DFT results

1. Y3Pd2Au (Cmmm): DFT (r2SCAN) mean Y Bader volume 15.6 Å³, mean Pd Bader volume 27.7 Å³, mean Au Bader volume 29.8 Å³
2. C15H8O4 (P-1): r²SCAN+rVV10 mean C Bader volume 9.4 Å³, mean H Bader volume 5.6 Å³, mean O Bader volume 17.2 Å³
3. BaCaF5 (Pmmm): DFT (r2SCAN) mean Ba Bader volume 22.0 Å³, mean Ca Bader volume 11.4 Å³, mean F Bader volume 13.7 Å³
4. Pd4PtSb3Sr2 (P-4m2): DFT (r2SCAN) mean Sr Bader volume 18.9 Å³, mean Pd Bader volume 21.5 Å³, mean Pt Bader volume 24.1 Å³, mean Sb Bader volume 25.0 Å³
5. Ga16Ir7Ti6 (Fm-3m): DFT (r2SCAN) mean Ti Bader volume 11.8 Å³, mean Ir Bader volume 22.1 Å³, mean Ga Bader volume 13.8 Å³
6. LaSi2 (C2/m): DFT (r2SCAN) mean La Bader volume 23.7 Å³, mean Si Bader volume 22.1 Å³
7. In3Mg3Sn2 (Pmmm): DFT (r2SCAN) mean Mg Bader volume 8.2 Å³, mean In Bader volume 30.4 Å³, mean Sn Bader volume 37.9 Å³
8. Ga2Hg3I2 (P2/m): r²SCAN+rVV10 mean Hg Bader volume 33.1 Å³, mean Ga Bader volume 20.0 Å³, mean I Bader volume 41.1 Å³